Computed values

LDA run on SrAg3Ga2 in P6/mmm finished: mean atomic volume = 20 Å³/atom
HSE06 run on Zr3RhPd2Al3 in P-62m finished: calculated band gap = 0.0 eV
r2SCAN run on Au7Pt in Fm-3m finished: mean atomic volume = 17 Å³/atom
PBEsol run on Hf2TiGeC4 in P3m1 (remark: doubtful) finished: ⟨ε∞⟩ = 14.16, long-wavelength refractive index n∞ averaged over polarisation directions = 3.764
PET-OMat-S (machine-learned potential) run on TiCo2Ge in Fm-3m, +1% (110) biaxial strain finished: strain-induced change in total energy = 2.481 meV per atom, mean in-plane stress σ∥ (positive = tensile) = 3.114 GPa
PBEsol run on BaSrCuO2Se in I4/mmm, +1.5% (001) biaxial strain finished: lowest optical phonon frequency at Γ (imaginary shown as negative) = 80.10 cm^-1
MACE-MPA-0 (machine-learned potential) run on Ti4C2SSe in P-6m2 finished: lowest optical phonon frequency at Γ (imaginary shown as negative) = 116.9 cm^-1
PBEsol run on SrMg2Si2 in I4/mmm, cell parameters taken from BaMg2Si2 finished: bulk resistivity at room temperature = 42 μΩ·cm
PBEsol run on Heusler TiFe2Sn in Fm-3m, strained +5.4% in shear between [001] and [110] finished: lowest optical phonon frequency at Γ (imaginary shown as negative) = 227.7 cm^-1
SG4 run on NbTiSi2 in Amm2 finished: mean atomic volume = 15 Å³/atom
r2SCAN+rVV10+SOC run on TiAgAl3 in P3m1 finished: density of electronic states g(E) within roughly 0.2 eV on either side of the Fermi level = 0.583 states/eV per atom
PET-OMat-S (machine-learned potential) run on TaMo5 in Cmmm (remark: without LO-TO splitting) finished: highest phonon wavenumber at q = 0 (without LO–TO splitting) = 257 cm^-1
r2SCAN run on AgGaBr2I2 in P1 finished: mean atomic volume = 38 Å³/atom
TM run on AgZn2AlS4 in I-42m (remark: doubtful: it includes the strain energy of another functional's geometry) finished: E_form = -0.7 eV atom⁻¹
DD-RSH-CAM run on HfThCl8 in I-4m2, (110) plane strained biaxially by +1.5%, remaining dimensions unchanged finished: calculated minimum vertical band gap = 5.908 eV
HSE12 run on CrIrTe in Cmcm finished: calculated band gap = 0.0 eV
HSE06 run on Ag3BiSe4 in P-43m finished: density of electronic states g(E) within roughly 0.2 eV on either side of the Fermi level = 0.211 states/eV per atom, G_VRH = 11.18 GPa, isotropic Young's modulus in the Voigt–Reuss–Hill (VRH) scheme = 30.88 GPa, elastic stiffness coefficient c11 = 51.53 GPa, elastic stiffness coefficient c12 = 39.36 GPa, elastic stiffness coefficient c44 = 16.78 GPa
r2SCAN run on CaPt2Ge2 in I4/mmm finished: mass per unit volume = 10.08 g/cm³, mean NN distance = 2.666 Å, cell length a = 4.342 Å, unit cell dimension c = 10.05 Å, mean bond length between the Pt site and its 4 nearest neighbours = 2.502 Å
LDA run on Ca3ZnO4 in Cmmm, uniaxially strained by -0.8% along [001] finished: strain-induced change in total energy = 0.405 meV per atom, stress along the uniaxial loading direction (positive for tension) = -1.321 GPa
LDA run on W2CrSe4Te2 in P3m1 (remark: not the ground state; doubtful: it includes the strain energy of another functional's geometry) finished: E_form = -0.3 eV atom⁻¹
HSE06+D3(BJ) run on SnSbSe3 in R-3 finished: mean atomic volume = 27 Å³/atom
r2SCAN run on V2Zn5Pt in C222 finished: lowest optical phonon frequency at Γ (imaginary shown as negative) = 24.09 cm^-1
SevenNet-l3i5 (machine-learned potential) run on BaWF6 in Fm-3m, uniaxially strained by +2% along [001] finished: mean atomic volume = 25 Å³/atom
PBEsol run on TiAu4 in I4/m finished: mean atomic volume = 17 Å³/atom
r2SCAN+D3(BJ) run on SnPtS4 in P3m1, 2 + 2 superlattice finished: mass per unit volume = 5.833 g/cm³, mean NN distance = 2.474 Å, cell length a = 3.594 Å, unit cell dimension c = 22.50 Å, Sn–neighbour distance averaged over the 6 closest atoms = 2.551 Å, Pt–neighbour distance averaged over the 6 closest atoms = 2.398 Å
HSE06 run on ilmenite-type zinc metasilicate in R-3, pressurized to 10 GPa finished: calculated band gap = 6.5 eV
r2SCAN run on Na2CsNbO4 in I-42m, -2% biaxial strain in the (001) plane finished: mean atomic volume = 18 Å³/atom
PBEsol run on CaHgZnS3 in P3m1 finished: E_form = -0.9 eV atom⁻¹
HSE06 run on TaNi2B4 in Immm finished: calculated band gap = 0.0 eV
PET-OMAD-S (machine-learned potential) run on V2MoAl in P42/mmc finished: lowest optical phonon frequency at Γ (imaginary shown as negative) = 139.2 cm^-1
r2SCAN run on Mg2Hg2Se3Te in R3m finished: lowest optical phonon frequency at Γ (imaginary shown as negative) = 18.42 cm^-1
PBEsol run on ScNi4Ag in F-43m finished: lowest optical phonon frequency at Γ (imaginary shown as negative) = 135.8 cm^-1